Simulation summary

Be2Cd3SSe4 (space group Imm2, No. 44) was studied in r2SCAN meta-GGA, where its density equals 5.090 g/cm³, its mean distance to the nearest neighbour equals 2.348 Å, its lattice constant a equals 3.969 Å, its lattice constant b equals 20.47 Å, its lattice constant c equals 5.648 Å and its mean distance from the Be site to its 4 nearest neighbours equals 2.293 Å. Hf2RhAu (space group P4/mmm) was studied in r2SCAN meta-GGA, where its density equals 14.91 g/cm³, its mean distance to the nearest neighbour equals 2.849 Å, its lattice constant a equals 3.207 Å, its lattice constant c equals 7.114 Å and its mean distance from the Au site to its 14 nearest neighbours equals 3.111 Å. Li2Zn3Al (space group R-3m, No. 166) was studied in r2SCAN meta-GGA, where its density equals 4.151 g/cm³, its mean distance to the nearest neighbour equals 2.699 Å, its lattice constant a equals 5.101 Å, its lattice constant c equals 12.62 Å and its mean distance from the Li site to its 16 nearest neighbours equals 3.034 Å. Within r2SCAN meta-GGA, Nb6InSn (space group Pm-3) (+2% uniaxial strain along [001]) is found to have a density of 8.742 g/cm³, a mean distance to the nearest neighbour of 2.690 Å, a shortest distance from Sn to its first shell of neighbours of 2.955 Å, a longest distance from Sn to its first shell of neighbours of 2.987 Å and a mean transverse strain of -0.707 %. Within r2SCAN meta-GGA, RuAuO3 (space group Pmmm, No. 47) is found to have a density of 9.667 g/cm³, a mean distance to the nearest neighbour of 1.992 Å, a lattice constant a of 3.088 Å, a lattice constant b of 3.618 Å, a lattice constant c of 5.321 Å and a mean distance from the Au site to its 4 nearest neighbours of 2.228 Å. Sr2CuZn (space group Amm2, No. 38) was studied in r2SCAN meta-GGA, where its density equals 4.222 g/cm³, its mean distance to the nearest neighbour equals 2.877 Å, its lattice constant a equals 4.389 Å, its lattice constant b equals 4.620 Å, its lattice constant c equals 11.80 Å and its mean distance from the Cu site to its 2 nearest neighbours equals 2.508 Å. NbTa2W3 (space group Cmm2, No. 35) was studied in r2SCAN meta-GGA, where its density equals 16.52 g/cm³, its mean distance to the nearest neighbour equals 2.754 Å, its lattice constant a equals 3.213 Å, its lattice constant b equals 4.574 Å, its lattice constant c equals 13.76 Å and its mean distance from the Nb site to its 14 nearest neighbours equals 3.011 Å. Within r2SCAN meta-GGA, Zr3RuPd2Al3 (space group P-62m, No. 189) is found to have a density of 7.002 g/cm³, a mean distance to the nearest neighbour of 2.613 Å, a lattice constant a of 6.578 Å, a lattice constant c of 4.231 Å and a mean distance from the Ru site to its 9 nearest neighbours of 2.656 Å. LaGaAl (space group Amm2, No. 38) was studied in r2SCAN meta-GGA, where its density equals 5.281 g/cm³, its mean distance to the nearest neighbour equals 2.803 Å, its lattice constant a equals 4.506 Å, its lattice constant b equals 4.355 Å, its lattice constant c equals 7.551 Å and its mean distance from the Ga site to its 4 nearest neighbours equals 2.731 Å. CsNaLiSb (space group R3m, No. 160) was studied in HSE06 hybrid DFT, where its density equals 3.074 g/cm³, its mean distance to the nearest neighbour equals 3.149 Å, its lattice constant a equals 5.090 Å, its lattice constant c equals 20.55 Å and its mean distance from the Sb site to its 6 nearest neighbours equals 3.011 Å. Within r2SCAN meta-GGA, Nb4N3 (space group R-3m) is found to have a density of 8.183 g/cm³, a mean distance to the nearest neighbour of 2.182 Å, a lattice constant a of 3.104 Å, a lattice constant c of 30.18 Å and a mean distance from the Nb site to its first shell of neighbours of 2.196 Å. Experiment gives NbN0.75 (alloy, γ, I4/mmm) a density of 8.32 g/cm³ (pycnometric). Within r2SCAN meta-GGA, TaAl2 (space group P4/mmm, No. 123) is found to have a density of 6.152 g/cm³, a mean distance to the nearest neighbour of 2.761 Å, a lattice constant a of 4.792 Å, a lattice constant c of 2.761 Å and a mean distance from Al to its 15 nearest neighbours of 3.466 Å. Within r2SCAN meta-GGA, La2AgPt5Al4 (space group Cmmm) is found to have a density of 11.00 g/cm³, a mean distance to the nearest neighbour of 2.678 Å, a lattice constant a of 5.605 Å, a lattice constant b of 9.890 Å, a lattice constant c of 7.998 Å and a mean distance from Ag to its 8 nearest neighbours of 2.744 Å. Sc2Cu2C (space group R-3m, No. 166) was studied in r2SCAN meta-GGA, where its density equals 4.966 g/cm³, its mean distance to the nearest neighbour equals 2.311 Å, its lattice constant a equals 3.305 Å, its lattice constant c equals 24.29 Å and its mean distance from the Cu site to its 13 nearest neighbours equals 2.986 Å. Within DFT (PBEsol), PdCuSb2 (space group P-3m1, No. 164) is found to have a density of 8.751 g/cm³, a mean distance to the nearest neighbour of 2.673 Å, a lattice constant a of 4.162 Å, a lattice constant c of 5.230 Å and a mean distance from the Pd site to its 8 nearest neighbours of 2.702 Å. Within DFT (PBEsol), Sn7Ge (space group I-42m, No. 121) is found to have a density of 7.244 g/cm³, a mean distance to the nearest neighbour of 2.902 Å, a lattice constant a of 8.106 Å, a mean distance from Sn to its 6 nearest neighbours of 3.050 Å and a mean distance from Ge to its 6 nearest neighbours of 2.938 Å. BaMgTe2 (space group R3m) was studied in r2SCAN meta-GGA, where its density equals 5.064 g/cm³, its mean distance to the nearest neighbour equals 3.148 Å, its lattice constant a equals 4.499 Å, its lattice constant c equals 23.39 Å and its mean distance from the Mg site to its 6 nearest neighbours equals 3.052 Å. Within r2SCAN meta-GGA, CrFeCoSn (space group F-43m, No. 216) (remark: doubtful: the cells may be in different spin or electronic states, so their differences needn't come from the stated change) is found to have a density of 8.198 g/cm³, a mean distance to the nearest neighbour of 2.658 Å, a lattice constant a of 6.139 Å and a mean distance from the Sn site to its 8 nearest neighbours of 2.658 Å. Within r2SCAN meta-GGA, CsKO2Cl (space group Cm) is found to have a density of 2.924 g/cm³, a mean distance to the nearest neighbour of 2.337 Å, a lattice constant a of 7.456 Å, a lattice constant b of 4.783 Å, a lattice constant c of 7.949 Å and a β of the conventional cell of 106.4 °. ZrRuNiMg (space group F-43m, No. 216) was studied in r2SCAN meta-GGA, where its density equals 7.362 g/cm³, its mean distance to the nearest neighbour equals 2.722 Å, its lattice constant a equals 6.286 Å and its mean distance from the Mg site to its 8 nearest neighbours equals 2.722 Å. TaPt (space group P4/nmm, No. 129) was studied in r2SCAN meta-GGA, where its density equals 18.69 g/cm³, its mean distance to the nearest neighbour equals 2.691 Å, its lattice constant a equals 3.345 Å, its lattice constant c equals 5.970 Å and its shortest distance from Pt to another atom equals 2.691 Å. Within r2SCAN meta-GGA, Zn2Si (space group P-3m1, No. 164) is found to have a density of 6.094 g/cm³, a mean distance to the nearest neighbour of 2.695 Å, a lattice constant a of 2.695 Å, a lattice constant c of 6.879 Å and a mean distance from the Si site to its 12 nearest neighbours of 2.735 Å. Mo3S5Te (space group P31m, No. 157) was studied in r2SCAN+rVV10, where its density equals 5.341 g/cm³, its mean distance to the nearest neighbour equals 2.419 Å, its lattice constant a equals 5.737 Å, its lattice constant c equals 6.279 Å and its mean distance from the Mo site to its 6 nearest neighbours equals 2.491 Å. NiHfN2 (space group I41/amd, No. 141) was studied in r2SCAN meta-GGA (remark: not the ground state; doubtful), where its density equals 10.67 g/cm³, its mean distance to the nearest neighbour equals 2.106 Å, its lattice constant a equals 4.413 Å, its lattice constant c equals 8.478 Å and its mean distance from the Ni site to its 6 nearest neighbours equals 2.169 Å. Ag2CaPbBr6 (space group R3, No. 146) was studied in r2SCAN meta-GGA, where its density equals 5.064 g/cm³, its mean distance to the nearest neighbour equals 2.859 Å, its lattice constant a equals 7.306 Å, its lattice constant c equals 20.05 Å and its mean distance from Ag to its 6 nearest neighbours equals 2.901 Å. Within r2SCAN meta-GGA, CaScRh2 (space group P4/mmm, No. 123) is found to have a density of 6.696 g/cm³, a mean distance to the nearest neighbour of 2.807 Å, a lattice constant a of 3.256 Å, a lattice constant c of 6.803 Å and a mean distance from the Sc site to its 8 nearest neighbours of 2.747 Å. BaTl2 (space group Imma) was studied in DFT (PBEsol), where its density equals 9.178 g/cm³, its mean distance to the nearest neighbour equals 3.223 Å, its lattice constant a equals 5.344 Å, its lattice constant b equals 8.447 Å, its lattice constant c equals 8.754 Å and its mean distance from the Tl site to its 4 nearest neighbours equals 3.090 Å. LaCu2Zn2B (space group P4/mmm, No. 123) was studied in r2SCAN meta-GGA, where its density equals 7.148 g/cm³, its mean distance to the nearest neighbour equals 2.338 Å, its lattice constant a equals 4.095 Å, its lattice constant c equals 5.647 Å and its mean distance from the Cu site to its 2 nearest neighbours equals 2.047 Å. Within r2SCAN meta-GGA, YSc2Ga2N5 (space group I4/mmm) is found to have a density of 5.591 g/cm³, a mean distance to the nearest neighbour of 2.139 Å, a lattice constant a of 3.215 Å, a lattice constant c of 22.32 Å and a mean distance from the Ga site to its 6 nearest neighbours of 2.255 Å. Within r2SCAN meta-GGA, CuAgZnIn (space group F-43m, No. 216) is found to have a density of 9.034 g/cm³, a mean distance to the nearest neighbour of 2.758 Å, a lattice constant a of 6.370 Å and a mean distance from the Cu site to its 8 nearest neighbours of 2.758 Å. CsLiMgS2 (space group C2/m) was studied in HSE06 hybrid DFT, where its density equals 3.012 g/cm³, its mean distance to the nearest neighbour equals 2.659 Å, its lattice constant a equals 13.38 Å, its lattice constant b equals 4.140 Å, its lattice constant c equals 10.43 Å and its β of the conventional cell equals 119.4 °. zinc-blende BAs (+3% axial strain in the [001] direction) was studied in HSE06 hybrid DFT, where its density equals 5.142 g/cm³, its mean distance to the nearest neighbour equals 2.080 Å, its shortest distance from As to its first shell of neighbours equals 2.080 Å, its longest distance from As to its first shell of neighbours equals 2.080 Å and its mean transverse strain equals -0.520 %. When unstrained BAs (F-43m) is measured, the density is 5.22 g/cm³.